Calculated properties

gas-phase dissociation HfCp(NMe2) → HfCp + NMe2 by ωB97M-V//ωB97X-D3(BJ) (remark: not checked against measurements; spin-contaminated) → energy required to break the bond at T = 0 K 3.85 eV